First-principles data

- trigonal CdTiTeO₆ (P312, trigonal): LDA (remark: doubtful) hole mass (harmonic mean over directions) 1.732 m_e
- Y3Cu2Ag (P4/mmm): PET-MAD-S 1.6 (machine-learned potential) formation energy -0.26 eV/atom
- InAl4P4N (R3m): PET-MAD-S 1.6+D3(BJ) (machine-learned potential) formation energy -0.57 eV/atom
- rhombohedral Nb₄Rh (R3̄m, rhombohedral): r²SCAN formation energy -0.18 eV/atom
- rhombohedral CuCNSe (R3m, rhombohedral): RPA@r²SCAN formation energy 0.26 eV/atom
- tetragonal Cs₃RbS₂ (P4̄m2, tetragonal): GGA-PBEsol volume 41.6 Å³/atom
- Pb2P2Te5 (P-3m1): rVV10 formation energy -0.02 eV/atom
- CrB-type YGe, +0.8% isotropic strain within the (001) plane: GGA-PBEsol (remark: without LO-TO splitting) highest zone-center phonon 208 cm-1
- trigonal Mn₆N (P3̄1m, trigonal): SevenNet-l3i5 (machine-learned potential) lowest optical phonon at the zone centre (negative if imaginary) 76.11 cm⁻¹
- monoclinic Ba₂N₂F (C2/c, monoclinic), -1% isotropic strain within the (001) plane: rev-vdW-DF2 density of states within about 0.2 eV of the Fermi level 0.358 states/eV per atom
- Ba4Zn2BiAsSb2 (Pm): HSE (remark: doubtful) hole mass (harmonic mean over directions) 0.342 m_e
- rhombohedral Mg₅ZnO₆ (R32, rhombohedral), -1% isotropic strain within the (0001) plane: PET-OMat-S (machine-learned potential) volume 11.3 Å³/atom
- alpha-YC₂, -1% isotropic strain within the (001) plane: HISS (remark: without LO-TO splitting) highest zone-center phonon 1778 cm-1
- BaCdCu (P-6m2): PET-OMat-S (machine-learned potential) volume 30.3 Å³/atom
- V3NbN4 (Pmm2), on the lattice of Ta3NbN4: GGA-PBEsol density of states within about 0.2 eV of the Fermi level 0.173 states/eV per atom
- tetragonal Rh₂PdZn₃ (P4/mmm, tetragonal): PET-OMat-S (machine-learned potential) volume 14.0 Å³/atom